Crystal, Symmetry, Method, Energy span from the hole-doping limit to the electron-doping limit [eV]
K27Li5Si32, P1, "derived from HSE06, and from the study of doping limits (r2SCAN, against HSE06's band edges)", 0.80
Zn2PtO4, Imma, "derived from HSE06, and from the study of doping limits (r2SCAN, against HSE06's band edges)", 1.27
Li2MgSiTe2Se2, "Pc, No. 7", "derived from HSE06, and from the study of doping limits (r2SCAN, against HSE06's band edges)", 0.73
ordered Cd0.8Zn0.2S, "R3m, No. 160", "derived from HSE06, and from the study of doping limits (r2SCAN, against HSE06's band edges)", 2.74
CaMg9Si10As20, "I-4, No. 82", "derived from HSE06, and from the study of doping limits (r2SCAN, against HSE06's band edges)", 0.52
LiSiSe2, P2/m, "derived from HSE06, and from the study of doping limits (r2SCAN, against HSE06's band edges)", 1.22
Si2BAs, "I-42d, No. 122", "derived from HSE06, and from the study of doping limits (r2SCAN, against HSE06's band edges)", 1.05
NaAg2Mg2Ga3S8, "Pc, No. 7", "derived from HSE06, and from the study of doping limits (r2SCAN, against HSE06's band edges)", 1.31
Li2CdSnSe4, "I-42m, No. 121", "derived from HSE06, and from the study of doping limits (r2SCAN+rVV10, against HSE06's band edges)", 1.15
Na3Y4AgSe6S2, "P2/m, No. 10", "derived from HSE06, and from the study of doping limits (r2SCAN, against HSE06's band edges)", 0.67
Y5AgSe8, C2/m, "derived from HSE06, and from the study of doping limits (r2SCAN, against HSE06's band edges)", 0.46
Y(SeH)Se, "Pmn2_1, No. 31", "derived from HSE06, and from the study of doping limits (r2SCAN, against HSE06's band edges)", 0.93
Be2Ge2As3P, C2, "derived from HSE06, and from the study of doping limits (r2SCAN, against HSE06's band edges)", 1.54
Li2MgSnSe4, Pmn21, "derived from HSE06, and from the study of doping limits (r2SCAN+rVV10, against HSE06's band edges)", 1.11
AgAuTeS3, P21/m, "derived from HSE06, and from the study of doping limits (r2SCAN, against HSE06's band edges)", 1.35
Li2SiTeS2, "Cmc2_1, No. 36", "derived from HSE06, and from the study of doping limits (r2SCAN, against HSE06's band edges)", 1.77
Li2W5S12, "P2, No. 3", "derived from HSE06, and from the study of doping limits (r2SCAN+rVV10, against HSE06's band edges)", 0.58
LiSbS2, "R-3, No. 148", "derived from HSE06, and from the study of doping limits (r2SCAN, against HSE06's band edges)", 0.12
MgGa2SnN4, "Pc, No. 7", "derived from HSE06, and from the study of doping limits (r2SCAN, against HSE06's band edges)", 0.95
RbMgAlP2, "P2/c, No. 13", "derived from HSE06, and from the study of doping limits (r2SCAN, against HSE06's band edges)", 1.37
Mg10Sb2Te7, Imm2, "derived from HSE06, and from the study of doping limits (r2SCAN+rVV10, against HSE06's band edges)", 1.00
NaLi5Ga8Sb2Te12, P1, "derived from HSE06, and from the study of doping limits (r2SCAN, against HSE06's band edges)", 0.58
Mg4InGa7Te16, P1, "derived from HSE06, and from the study of doping limits (r2SCAN, against HSE06's band edges)", 0.16
Li2Mg2Si3Te3Se6, P1, "derived from HSE06, and from the study of doping limits (r2SCAN, against HSE06's band edges)", -0.21